{"compound": "La2Rh2In", "space_group": "P4/mbm", "system": "(001) surface", "method": "r2SCAN", "remark": "on (001), nearest to La and Rh", "r2SCAN energy of CH4 fragments coadsorbed on neighboring sites [eV]": 0.44}